DFT results

InScY2N4 (Pmm2, no. 25), -1.2% uniaxial strain parallel to [001] by r2SCAN => V/N 13.3 Å³/atom